Task: estimate the BEEF-vdW result for MgAg<sub>2</sub>SnSSe<sub>3</sub> (space group No. 8).
Answer: enthalpy of formation -0.52 eV per atom